In2Se2S (C2/m), antisite sulfur on the selenium sublattice, site 4i at 0.1 0 0.81, in the growth that favours it most | r²SCAN+rVV10 with HSE06 band edges (remark: The perfect crystal gains by a distortion that a defect or a carrier set off in another calculation, so it is probably unstable at 0 K, and these numbers are for the undistorted form) | formation energy with Fermi level at valence band top (charge +2): 0.69 eV | formation energy with Fermi level at valence band top (charge +1): 0.04 eV | formation energy with Fermi level at valence band top (charge 0): 0.07 eV
AgCu2SbS4 (I-42m), antimony vacancy, in the growth that favours it most | r²SCAN with HSE06 band edges (remark: further charges may be stable) | formation energy with Fermi level at valence band top (charge +1): 1.00 eV | formation energy with Fermi level at valence band top (charge 0): 1.66 eV | formation energy with Fermi level at valence band top (charge -1): 2.58 eV | formation energy with Fermi level at valence band top (charge -3): 4.71 eV
Mg2Zn3SeS4 (I-4m2), Se on S's site, site 4f at 0 0.5 0.05, in the growth that favours it most | r²SCAN with HSE06 band edges | formation energy with Fermi level at valence band top (charge +2): 0.10 eV | formation energy with Fermi level at valence band top (charge +1): 0.01 eV | formation energy with Fermi level at valence band top (charge 0): 0.01 eV
monoclinic AlNbO4 (C2/m), Al vacancy, in the growth that favours it most | r²SCAN with HSE06 band edges (remark: further charges may be stable) | formation energy with Fermi level at valence band top (charge +1): 4.82 eV | formation energy with Fermi level at valence band top (charge 0): 6.01 eV | formation energy with Fermi level at valence band top (charge -1): 7.57 eV | formation energy with Fermi level at valence band top (charge -2): 9.23 eV | formation energy with Fermi level at valence band top (charge -3): 11.54 eV
GaAl3N4 (Pm), nitrogen vacancy, site 1a at 0.88 0 0.34, in the growth that favours it most | r²SCAN with HSE06 band edges (remark: further charges may be stable) | formation energy with Fermi level at valence band top (charge +3): -0.97 eV | formation energy with Fermi level at valence band top (charge +2): -0.31 eV | formation energy with Fermi level at valence band top (charge +1): 0.51 eV | formation energy with Fermi level at valence band top (charge 0): 4.41 eV | formation energy with Fermi level at valence band top (charge -1): 8.88 eV | formation energy with Fermi level at valence band top (charge -2): 13.98 eV
Na6CdCl8 (Fm-3m), interstitial H, in the growth that favours it most | r²SCAN with HSE06 band edges | formation energy with Fermi level at valence band top (charge +1): -0.87 eV | formation energy with Fermi level at valence band top (charge 0): 2.42 eV | formation energy with Fermi level at valence band top (charge -1): 6.28 eV
Ga2Se5 (C2/m), Se vacancy, site 4i at 0.41 0 0.12, in the growth that favours it most | r²SCAN+rVV10 with HSE06 band edges (remark: By its imaginary polar vibration the perfect crystal would distort at 0 K, and these numbers are for the undistorted form) | formation energy with Fermi level at valence band top (charge +2): 0.62 eV | formation energy with Fermi level at valence band top (charge +1): 0.29 eV | formation energy with Fermi level at valence band top (charge 0): 0.94 eV | formation energy with Fermi level at valence band top (charge -1): 1.88 eV | formation energy with Fermi level at valence band top (charge -2): 3.28 eV
Ba2SrAs4 (Fdd2), O on As's site, site 16b at 0.09 0.33 1.0, in the growth that favours it most | r²SCAN+rVV10 with HSE06 band edges (remark: further charges may be stable) | formation energy with Fermi level at valence band top (charge +1): 1.29 eV | formation energy with Fermi level at valence band top (charge 0): 2.05 eV | formation energy with Fermi level at valence band top (charge -1): 2.65 eV
Sr2Bi2O2S3 (C2/m), substitutional lanthanum on the strontium site, in the growth that favours it most | r²SCAN with HSE06 band edges | formation energy with Fermi level at valence band top (charge +1): -0.86 eV | formation energy with Fermi level at valence band top (charge -1): 2.85 eV
ScTaO4 (Pnc2), interstitial H, in the growth that favours it most | r²SCAN with HSE06 band edges (remark: further charges may be stable) | formation energy with Fermi level at valence band top (charge +1): -2.34 eV | formation energy with Fermi level at valence band top (charge -1): 6.85 eV
SrIn2Se4 (Fddd), antisite strontium on the indium sublattice, site 32h at 0.09 0.0 0.95, in the growth that favours it most | r²SCAN+rVV10 with HSE06 band edges (remark: further charges may be stable) | formation energy with Fermi level at valence band top (charge 0): 1.80 eV | formation energy with Fermi level at valence band top (charge -1): 2.62 eV
rock-salt AlN, substitutional oxygen on the nitrogen site, in the growth that favours it most | r²SCAN with HSE06 band edges | formation energy with Fermi level at valence band top (charge +1): -2.15 eV | formation energy with Fermi level at valence band top (charge -1): 9.38 eV